With transition-state theory on r2SCAN+rVV10, we obtain for MoCl5 adsorbed on a full inhibitor layer of bis(dimethylamino)dimethylsilane (bound by SiMe2(NMe2)2 + H* → SiC4H12N* + C2H7N; 2.1 per nm²), less one molecule per cell, on amorphous SiO2 surface with an OH density of 4.1 nm⁻² (simulation cell cross-section 1.45 nm²) (remark: not checked against measurements; a better pose may have been missed; one patch of a glass that a learned potential made; the reference layer relaxed to a lower form; the slab has a lower form; with estimated vibrations) an Arrhenius desorption activation energy of the intact molecule at 400 °C of 0.77 eV, a log10 of the attempt frequency for molecular desorption in s⁻¹ at 400 °C of 17.6, a log10 of the rate constant for non-dissociative desorption in s⁻¹ at 250 °C of 10.1, a log10 of the rate constant for non-dissociative desorption in s⁻¹ at 400 °C of 11.8 and a log10 of the rate constant for non-dissociative desorption in s⁻¹ at 550 °C of 12.8. Calculations on MoOF4 adsorbed on a full inhibitor layer of acetic acid (bound by AcOH → C2H3O2* + ½ H2; 7.4 per nm²), less one molecule per cell, on clean W(110) (simulation cell cross-section 1.48 nm²) with transition-state theory on optB88-vdW//r2SCAN+rVV10 (remark: not checked against measurements; the inhibitors move aside, over an unknown barrier; with estimated vibrations) yield an Arrhenius desorption activation energy of the intact molecule at 400 °C of 1.19 eV, a log10 of the rate constant for non-dissociative desorption in s⁻¹ at 250 °C of 7.1, a log10 of the rate constant for non-dissociative desorption in s⁻¹ at 400 °C of 9.6 and a log10 of the rate constant for non-dissociative desorption in s⁻¹ at 550 °C of 11.2. With transition-state theory on rev-vdW-DF2//r2SCAN+rVV10, we obtain for GaCl3 adsorbed on a full inhibitor layer of (dimethylamino)trimethylsilane (bound by SiMe3(NMe2) + H* → SiC3H9* + C2H7N; 2.7 per nm²) on amorphous Al2O3 surface with an OH density of 7.2 nm⁻² (simulation cell cross-section 1.11 nm²) (remark: not checked against measurements; one patch of a glass that a learned potential made; the slab has a lower form; with estimated vibrations) an Arrhenius desorption activation energy of the intact molecule at 250 °C of 1.08 eV, a log10 of the rate constant for non-dissociative desorption in s⁻¹ at 150 °C of 5.2, a log10 of the rate constant for non-dissociative desorption in s⁻¹ at 250 °C of 7.7 and a log10 of the rate constant for non-dissociative desorption in s⁻¹ at 350 °C of 9.3. Calculations on butanoic acid adsorbed on clean Cu(111) (simulation cell cross-section 0.88 nm²) with transition-state theory on optB88-vdW//r2SCAN+rVV10 (remark: not checked against measurements) yield an Arrhenius desorption activation energy of the intact molecule at 250 °C of 0.61 eV, a log10 of the rate constant for non-dissociative desorption in s⁻¹ at 150 °C of 9.5, a log10 of the rate constant for non-dissociative desorption in s⁻¹ at 250 °C of 10.9, a log10 of the rate constant for non-dissociative desorption in s⁻¹ at 350 °C of 11.9 and a log10 of the rate constant for non-dissociative desorption in s⁻¹ at 450 °C of 12.5.